DFT results

OFR2 run on trigonal ZrSi₂O₆ (P3̄1m, No. 162) finished: theoretical minimum direct band gap = 4.022 eV
SevenNet-l3i5 (machine-learned potential) run on rhombohedral K₂TlAsCl₆ (R3, No. 146) finished: average volume per atom = 33 Å3/atom
HSE06 run on tetragonal W₂RhCo (I4/mmm, No. 139) finished: electronic DOS in a window of about ±0.2 eV centered on the Fermi energy = 0.345 states/eV per atom, average vF = 8.604 10⁵ m/s
HSE06 run on orthorhombic InPb (Fddd, No. 70) finished: average volume per atom = 29 Å3/atom
PBEsol run on La2Co5NiCu4 (Cmmm) finished: magnetic moment = 0.5 μ_B/atom
PET-OMat-S (machine-learned potential) run on tetragonal TiNbMoZn (P4mm, No. 99) (remark: without LO-TO splitting) finished: ω_max(Γ) = 258 cm⁻¹
TASK run on Au3Zn2Al (Cmmm), at 7.5 GPa finished: electronic DOS in a window of about ±0.2 eV centered on the Fermi energy = 0.201 states/eV per atom
optB88-vdW run on Ba3GeN (Pm-3m), on the lattice of Ba3SnN finished: theoretical E_gap = 0.0 eV
r2SCAN run on tetragonal Nb₂TaRh (P4/mmm, No. 123) finished: electronic DOS in a window of about ±0.2 eV centered on the Fermi energy = 0.861 states/eV per atom, average vF = 3.866 10⁵ m/s, Drude ħω_p (rms average over x, y and z) = 5.265 eV, bare in-plane plasma frequency ωp,ab = 5.556 eV, ħω_p,c = 4.630 eV, (ρλ)_avg over directions = 8.710 10⁻¹⁶ Ω m²
PBEsol run on orthorhombic KTiF₅ (Immm, No. 71) (remark: doubtful: two programs disagree under PBEsol) finished: static dielectric constant ε0 = 16
PBEsol run on Mg2ZnO3 (P-6m2), +2% biaxial strain in the (0001) plane finished: strain-induced change in total energy = 6.064 meV atom⁻¹, mean in-plane normal stress in the tension-positive convention = 4.362 GPa
M11 run on orthorhombic SrO₃ (Aea2, No. 41) finished: theoretical E_gap = 10.2 eV